[HSE06-D3(BJ)//r²SCAN+rVV10] low quartz SiO2(0001) with 9.7 F per square nanometre, etch step (*O)2SiF2 + ClF3(g) → (*O)SiF3 + *OClF2 (ClF3 breaking the Si-O back bond), 1.44 nm² cell (remark: not checked against measurements): reaction energy (from the separated reactants to the product, at the best site found) = 0.51 eV
[r²SCAN+rVV10//rev-vdW-DF2] the reaction CH3CHCHC* → CH3CCHC* + H* on Ir(100) (remark: not checked against measurements): reaction energy (each species adsorbed separately) = -0.26 eV
[r²SCAN+rVV10//rev-vdW-DF2] surface reaction Si3H8* + I* ⟶ SiH3SiH2SiH2* + HI* over Si-terminated NbSi2(10-12) with 5.2 nm⁻² of preadsorbed I, 1.53 nm² cell (remark: not checked against measurements; an adsorbed state may be short-lived; the layer rearranges into a higher form than its reference, and a lower one may exist): reaction energy (each species adsorbed separately) = 0.54 eV
[RPBE//r²SCAN+rVV10] unpassivated Ti(0001) surface, reaction SiH4 → SiH3* + H* (dissociative adsorption), 1.19 nm² cell (remark: not checked against measurements; its electronic state is in doubt; other bonds change too; r2SCAN+rVV10's magnetism here may be an artefact): reaction energy (from the separated reactants to the product) = -3.70 eV
[RPBE//rev-vdW-DF2] CH3CH2I(ads) → C2H5(ads) + I(ads) on Rh(111) at a CH2CHCH2 precoverage of 3.0 nm⁻², 1.01 nm² cell (remark: not checked against measurements): reaction energy (each species adsorbed separately) = -0.82 eV
[r²SCAN+rVV10//rev-vdW-DF2] the reaction H2O* + O* → 2 OH* on Al-terminated D023-ZrAl3(110) (remark: not checked against measurements): reaction energy (each species adsorbed separately) = -1.00 eV
[r²SCAN+rVV10//rev-vdW-DF2] the reaction CO2* → CO* + O* on Al/Ru-terminated RuAl(110) (remark: not checked against measurements; the slab's lower magnetic state isn't used): reaction energy (each species adsorbed separately) = -1.73 eV
[r²SCAN+rVV10//rev-vdW-DF2] HCOOH* dissociation to HCOO* and H* on the Mo(110) surface with 2.3 preadsorbed EtCp ligands per nm², 1.75 nm² cell (remark: not checked against measurements): reaction energy (each species adsorbed separately) = -1.51 eV
[rev-vdW-DF2] the reaction AlH* → Al* + H* on Al-terminated Ni2Al3(10-11) (remark: this method puts whole depositions too far uphill): reaction energy (each species adsorbed separately) = -0.22 eV
[r²SCAN+rVV10//rev-vdW-DF2] reaction Ru(C2H5)Cp(CO)2* + H* → Ru(C2H5)(CO)2* + CpH* on Ru(10-11) (remark: this method puts whole depositions too far uphill): reaction energy (each species adsorbed separately) = -1.01 eV
[r²SCAN+rVV10//rev-vdW-DF2] decomposition of adsorbed CH3CHCH2 to adsorbed CH3CHCH and adsorbed H on silicon-terminated CoSi2(111) with 16.1 preadsorbed silicon atoms per square nanometer, 1.12 nm² cell (remark: not checked against measurements): reaction energy (each species adsorbed separately) = 0.33 eV
[rev-vdW-DF2//r²SCAN+rVV10] amorphous Si3N4 with 4.3 NH2 and 4.3 NH per nm², etch step (*N)2SiF2 + HF(g) → (*N)SiF3 + *NH (HF breaking the Si-N back bond; once the site has reacted with 1 HF), at the Si that starts bonded to F at 1.59, F at 1.60, N at 1.72 and N at 1.73 Å, whose 1.72 Å bond breaks, 1.16 nm² cell (remark: not checked against measurements; its edge-sharing tetrahedra may be unusually reactive; one patch of a glass that a learned potential made; one site of one small amorphous model; the surface is metastable, as it has a lower form): reaction energy (from the separated reactants to the product) = -0.91 eV